Simulation summary

crystal, space group, case, method, remark, result
m-HfO2, -, "Hf-site Nb complexed with Hf-site Al (Nb_Hf–Al_Hf), charge +1, spin 1/2, about C1 symmetry, nucleus: O with 3 Hf at 2.03 to 2.16 Å, 2.94 Å from the atom with the most spin", DD-PBE0 on HSE06 geometries, "a lower, rearranged state exists", Fermi contact hyperfine coupling a_iso of ¹⁷O -3.25 MHz; anisotropic ¹⁷O hyperfine coupling constant b (A∥ = a + 2b) -4.09 MHz; CQ(¹⁷O) -0.96 MHz; net unpaired spin inside the atomic Voronoi polyhedron 0.022 electrons
unpassivated Ge(111)-2×2 surface with germanium adatoms, -, "reaction In(CH3)3(g) → In(CH3)2* + CH3* (dissociative adsorption; In(CH3)2 goes to the Ge rest atom and CH3 to the Ge adatom) at an adatom and the nearest rest atom (bare Ge and bare Ge), 1.66 nm² surface cell", r2SCAN+rVV10, this method missed its lab check on barriers, energy barrier measured from the adsorbed state 0.15 eV; TS energy vs. separated reactants -0.80 eV; activation energy for the back reaction 1.01 eV
amorphous oxide of Ga and Zn in the atomic ratio 2:1, -, "Ga atom (bonded to 4 O; 3.29 Å from the defect) at an O vacancy (charge 0; the missing O was bonded to 2 Ga and 1 Zn; nearest metals Ga at 1.5 Å, Ga at 1.5 Å, Zn at 2.3 Å, Ga at 2.9 Å and Ga at 3.3 Å)", HSE06 on r2SCAN geometries, such values missed their lab check; a learned potential made the glass, ⁷¹Ga quadrupole coupling constant (C_Q) -15.4 MHz
bare α-Al2O3(0001), -, "reaction SiH2(NHtBu)2 → SiH2(NHtBu)* + NHtBu* (dissociative adsorption), 1.37 nm² supercell", HSE06-D3(BJ)//r2SCAN+rVV10, r2SCAN+rVV10 missed its lab check on barriers; other bonds change too, backward energy barrier 1.00 eV
the reaction CH2OH* → CH2* + OH* on Al-terminated Ni2Al3(10-11), -, -, harmonic transition-state theory on optB88-vdW//rev-vdW-DF2, the same calculation in rev-vdW-DF2 missed its lab check on barriers, "log₁₀ of the forward rate constant kf (s⁻¹) at 200 °C 9.1; log₁₀ of the forward rate constant kf (s⁻¹) at 300 °C 9.9; log₁₀ of the forward rate constant kf (s⁻¹) at 400 °C 10.5; log10 of the site-normalized backward rate constant in s⁻¹ at unit coverages, 300 °C -6.9"
"aqueous conversion of [In(C3H4N2)2(OH)(H2O)3]²⁺ (octahedral, singlet, ligand bound by 2 ring N, protonated at ring N ×2) to [In(C3H4N2)2(OH)(H2O)4]²⁺ (pentagonal bipyramidal, singlet, ligand bound by 2 ring N, protonated at ring N ×2)", -, "balanced by liquid water; ligand, in any protonation state: imidazole", LC-ωPBE-D3(BJ)/SMD//B3LYP-D4 with no outer waters, not checked against measurements, standard Gibbs free energy change at 25 °C 31.6 kJ mol⁻¹
fluorine-on-oxygen substitutional defect in amorphous indium-gallium-zinc oxide (In:Ga:Zn molar ratio of 2:1:3), -, -, HSE06 (relaxed in HSE06), a learned potential made the glass; not checked against measurements; a lower hop is often missed; one hop doesn't show how mobile it is, "spread (standard deviation) across sites of the lowest one-hop diffusion barrier of F, charge +1 0.80 eV"
(0001) face of GaN with three quarters of its outermost gallium atoms bound to OH and the remainder to H2O, -, "C atom (in C5H16NSi, which has no bond to the surface; bonded to 3 H and Si; C-Si 1.85 Å; one of 2 alike) of reacted SiMe3(NMe2) (turned into C5H16NSi (with H from the slab, with no bond to the surface)), surface coverage 0.95 nm⁻²", r2SCAN+rVV10, "the slab has an unscreened polarization field; the surface is metastable, as it has a lower form; other products may be lower", length of the C–H bond 1.09 Å; height relative to the topmost heavy atom of the surface before adsorption 2.9 Å
Ti(N(CH3)2)4 adsorbed on Si/Ti-terminated Ti5Si3(0001), -, -, rev-vdW-DF2, -, nearest-neighbour distance from adsorbate Ti to surface Ti 3.03 Å; minimum adsorbate–surface N–Ti distance 2.15 Å; maximum Ti–N bond distance in the adsorbate 2.10 Å; maximum C–N bond distance in the adsorbate 1.49 Å
pre-reactive complex of the abstraction Al(CH3)2Cl + O → Al(CH2)(CH3)Cl + OH in the gas phase, -, 2S+1 = 3, r2SCAN-D4//ωB97X-D3(BJ), not checked against measurements, "H_rel (298 K, separated reactants as zero) -182.8 kJ mol⁻¹"
RuAl, "Pm-3m, cubic", "vacancy-mediated Os diffusion, substituting for Ru, as a complex with a vacant Ru site", DFT-r2SCAN, this method missed its lab check, diffusion activation energy at constant vacancy concentration 2.48 eV
the reactant complex of the gas-phase addition Nb((CH3)3CN)(N(CH3)2)3 + CH3OH → Nb((CH3)3CNH)(N(CH3)2)3(CH3O), -, singlet, PW6B95-D3(BJ)//ωB97X-D3(BJ), not checked against measurements, "H_rel (298 K, separated reactants as zero) -26.6 kJ mol⁻¹"